{"formula": "Br-doped ZnTe (F-43m, 6.25% of Te sites substituted, 1.1×10²¹ cm⁻³)", "case": "periodic impurity array (q = 0), undoped r2SCAN+rVV10 latt. params., w/o SOC", "xc": "DFT (r2SCAN)", "remark": "not checked against measurements; the band is ill-defined at some k-points; the mass is rough, as the band is strongly mixed", "band velocity relative to the undoped band's (corrected for the array's band folding, at the Fermi surface)": 0.90}
{"formula": "InGaZnO4:I (R3m, 2.78% substitution on the O site, [I] = 1.4×10²¹ cm⁻³)", "case": "Ga–Zn layer-segregated crystal, periodically repeated neutral dopant, site next to 1 Ga and 3 Zn, fixed undoped r2SCAN cell, no spin–orbit coupling", "xc": "HSE06 on r²SCAN geometries", "remark": "not checked against measurements", "band velocity relative to the undoped band's (corrected for the array's band folding, at the Fermi surface)": 1.03, "spectral weight kept by the unfolded band (at the Fermi surface) [%]": 92, "share of the band on I (at the Fermi surface) [%]": 1.6, "share of the band on the replaced atom before doping (at the Fermi surface) [%]": 1.2}